First-principles data

[PBEsol] Al3GaSb3Bi (space group Pmm2), tin substituting for aluminum (SnAl) (next to 1 Bi and 3 Sb), 1 of 12 replaced (remark: doubtful): substitution energy = 0.56 eV
[r2SCAN] nickel disilicide (space group Fm-3m), arsenic substituting for silicon (AsSi), 1 of 16 replaced: substitution energy = 0.92 eV
[PBEsol] ordered Nb0.5Ta0.5Al3 (space group Cmmm), cadmium substituting for aluminum (CdAl) (site 2 of 3), 1 of 24 replaced: substitution energy = 1.05 eV
[WC] W2Mo5 (space group C2/m), tantalum substituting for molybdenum (TaMo) (site 3 of 3), 1 of 20 replaced (remark: doubtful: it includes the strain energy of another functional's geometry): substitution energy = -0.56 eV
[PET-OMat-S (machine-learned potential)] Ti3CN2 (space group C2/m), Nb substituting for Ti (site 1 of 2), 1 in 15: substitution energy = 1.35 eV
[LDA] Al3P2As (space group Imm2), gallium substituting for aluminum (GaAl) (next to 1 As and 3 P), 1 of 15 replaced: substitution energy = 0.39 eV
[PET-MAD-S 1.6 (machine-learned potential)] rock-salt niobium carbide (space group Fm-3m), hafnium substituting for niobium (HfNb), 1 of 16 replaced: substitution energy = -1.20 eV
[r2SCAN+D3(BJ)] beta-hafnium nitride iodide, yttrium substituting for hafnium (YHf), 1 of 8 replaced: substitution energy = 0.46 eV